crystal	space group	system	functional	remark	result	observed
HgTe	P42/mnm, #136	ε_biax = +1% in the (001) plane	SevenNet-0 (machine-learned potential)	-	energy relative to the unstrained cell 0.758 meV/atom; mean in-plane stress, positive in tension 0.313 GPa	-
Ag2CaSiTe4	I-42m, #121	-	HSE06	-	formation energy -0.54 eV/atom	-
Cu3AsTe2Se2	C2, #5	uniaxial strain ε = +1% along [001]	TASK	-	calculated band gap 0.00 eV	-
K2AsF5	I4mm, #107	-	SCAN+rVV10	-	formation energy -2.70 eV/atom	-
B3 ZnO	-	uniaxial strain ε = +3% along [001]	HSE12s	-	calculated band gap 2.77 eV	unstrained ZnO (zinc blende, F-43m): band gap 3.27 eV
Sr3BaS4	Cmmm, #65	-	PBEsol	-	formation energy -2.18 eV/atom	-
NaBiHf2O6	R3, #146	uniaxial strain ε = +2% along [11-20]	PBEsol	-	volume 13.4 Å³/atom	-
AgPbSeF	P4/nmm, #129	ε_biax = -1.5% in the (001) plane	r²SCAN	-	lattice constant a 4.065 Å; lattice constant c 9.714 Å; density 8.543 g/cm³; mean distance to the nearest neighbour 2.660 Å; shortest distance from F to its first shell of neighbours 2.537 Å; longest distance from F to its first shell of neighbours 2.537 Å	-
YAlCO	R-3m, #166	-	PBEsol	-	calculated smallest direct gap 1.082 eV	-
ScZrRuCu	F-43m	-	sX-LDA	doubtful	mean Fermi velocity 5.269 10⁵ m/s	-
hcp Ir	P63/mmc, #194	-	vdW-DF-cx	-	density of states within about 0.2 eV of the Fermi level 1.171 states/eV per atom	-
Sc2CuIn	P4/mmm, #123	using the Sc2AuIn cell parameters	r²SCAN+SOC	-	density of states within about 0.2 eV of the Fermi level 0.720 states/eV per atom; mean Fermi velocity 3.690 10⁵ m/s	-
ScInAl2N4	P-4m2, #115	ε_biax = +0.8% in the (001) plane	PET-OMat-S (machine-learned potential)	-	volume 12.9 Å³/atom	-
Ga5In3As8	P3m1, #156	-	r²SCANh	-	calculated smallest direct gap 0.713 eV	-
Sr2IrCd	Cm	-	r²SCAN	without LO-TO splitting	highest zone-center phonon 179 cm-1	-
PbZnSeTe	R3m	-	B3LYP+SOC	-	calculated smallest direct gap 1.560 eV	-